Calculated properties

Ga7Se10 (gallium selenide) (No. 155), phosphorus-on-selenium substitution, site 18f at 0.03 0.47 0.39 by HSE06 hybrid DFT (remark: further charges may be stable) => transition level (−/+) above Ev 0.61 eV, transition level (−/+) below Ec 1.95 eV
Na2NbO2(AsO4) (C2/c), (100) surface, ending in half a plane of Na over O, from the bulk band edges by r2SCAN meta-GGA => E_vac − E_CBM 2.24 eV
BaAg2Te2 (Pnma), (100) surface, ending in Ba over Te, from the bulk band edges by r²SCAN+rVV10 => E_vac − E_CBM 2.59 eV
ordered Hf0.5Zr0.5O2 (No. 7), fluorine-on-oxygen substitution adjacent to an yttrium-on-zirconium substitution, an ordered alloy by PBE0 => binding energy (positive if bound) for (F_{O}-Y_{Zr}) (q = +1) formed from F_{O} (q = +1) + Y_{Zr} (q = 0) 0.28 eV, binding energy (positive if bound) for (F_{O}-Y_{Zr}) (q = 0) formed from F_{O} (q = +1) + Y_{Zr} (q = -1) 0.40 eV